Computed values

Compound & System & Functional & Remark & Result \\
\hline
bare Co(0001) & surface Co atom (bonded to 9 Co, and to I and Hf of the adsorbate; level with the adsorbate-free surface's top heavy atom; one of 2 alike) beside intact adsorbed HfI4, coverage 1.19 per nm² & r²SCAN ΔSCF on r²SCAN+rVV10 geometries & its lab check passed, but had no case like this; its calibration, in a metal, may not carry over; about the mean of a spin-split line & core-level Co 2p3/2 binding energy (from the Fermi level, calibrated to one measured line) 778.30 eV \\
monoclinic ZrO2 & Cl_O-F_O associate, charge +1, spin 1/2, on the O site with 3 Zr at a mean 2.09 Å and the O site with 3 Zr at a mean 2.09 Å, about C1 symmetry, nucleus: Zr with 7 O at 2.05 to 2.28 Å, 3.18 Å from the atom with the most spin & HSE06 & hardly checked against measurements for such a metal; the orbital term is left out, and may be large; the isotropic part lacks core polarization & axial ⁹¹Zr hyperfine coupling b (A∥ = a + 2b) -3.90 MHz \\